formula; symmetry; case; functional; result
MgTi2N3; Immm; -; DFT (r2SCAN); total magnetic moment per atom 0.00 μB/atom
hafnium titanate; I41/amd; (1 1 2)-oriented surface; DFT (r2SCAN); γ_surf 1.09 J/m2